Simulation summary

1. monoclinic Sr5CdNb36O96 (C2): r²SCAN atomic volume 12.9 Å^3/atom
2. monoclinic Ag16In15AlSe16S16(1 0 0) (C2): r²SCAN (remark: perhaps lowered by a distortion) surface energy σ 0.53 J m⁻²
3. spinel ZnCo2O4: r²SCAN atomic volume 9.3 Å^3/atom
4. Gd12Ta3VO28 (C2/m): HSE calculated energy gap including spin-orbit interaction 3.13 eV
5. half-Heusler LaPdBi(3 1 0): r²SCAN surface energy σ 0.94 J m⁻²
6. tetragonal Mg2HgCdSe4 (P-4m2): r2SCAN+rVV10 shear modulus of elasticity 15 GPa, Young's modulus (Y) 41 GPa
7. Nd8Cr7RhO24 (P-1): r2SCAN+U (remark: 4f moments left out) net spin moment 0.07 μB/atom
8. tetragonal Ca2Ge7O16 (P-4b2): r²SCAN K_0 124 GPa
9. monoclinic ScHf5N6 (C2/m): RPBE hydrogen adsorption energy calculated with the RPBE functional -0.43 eV
10. monoclinic Ba8La15TiO32(0 1 0) (C2/m): r²SCAN (remark: may be polar) surface energy σ 0.82 J m⁻²
11. orthorhombic MgHf3N (Cmcm), point defect Be(i): r²SCAN Be binding energy (one added atom) -1.55 eV, relaxation volume Ω_rel of an interstitial beryllium atom 11.4 Å3, change in total magnetization of the cell upon insertion of one Be atom 0.00 μB
12. tetragonal CaMgSb (P4/nmm): GGA-PBEsol volumetric mass density 3.92 g/cm^3, decomposition energy ΔE_d (compound minus competing phases) 138 meV atom⁻¹, total DOS at the Fermi energy 0.77 per eV per atom
13. chalcopyrite-type ZnSiP2: HSE calculated minimum direct band gap 1.98 eV [expt.: smallest direct gap 3.03 eV (80 K, thermoreflection)]
14. orthorhombic BaV3O6 (Immm): r²SCAN (remark: the magnetic order is undecided) largest site-resolved magnetic moment 1.16 μB, μ_0M 0.39 T, energy advantage of parallel spin alignment over the best alternative arrangement 2 meV per magnetic atom
15. orthorhombic Lu2FeC4 (Ibam): r2SCAN+rVV10, with faces that a learned potential relaxed and DFT didn't 5 nm particle formation energy from slabs optimized with a machine learning potential rather than DFT -0.199 eV per atom
16. tetragonal Hg3BeS4 (I-42m): a search for surface states (r2SCAN) (remark: may differ on a face or cut of like energy) calculated energy depth to which empty surface states extend into the bandgap 0.00 eV, calculated intrusion of filled surface bands into the bulk gap 0.00 eV, calculated energy range of the band gap covered by surface states 0.00 eV